Q: What does PBEsol (partly with r2SCAN force constants) + T-matrix and Boltzmann transport give for a Sn substitutional on Ga in hexagonal GaN (+1 charge state, 1 × 10²⁰ defects per cm³, excluding phonon scattering by free carriers) (remark: the same calculation in r2SCAN missed its lab check on dopants that give free carriers; the defect's scattering is probably a little low)?
A: The phonon thermal conductivity normal to the c-axis at room temperature is 153 W/(m·K) and the c-axis lattice thermal conductivity κL at room temperature is 150 W/(m·K).

Q: What does r2SCAN ΔSCF on r2SCAN+rVV10 geometries give for a surface Al atom (bonded to 8 Ru and 6 Al; 2.1 Å below the surface's top heavy atom; one of 8 alike) of clean (110)-oriented RuAl surface (remark: its lab check passed, but had no case like this; its calibration, in a metal, may not carry over)?
A: The EB(Al 2p3/2) (EF = 0, calibrated to one experimental line) is 71.68 eV.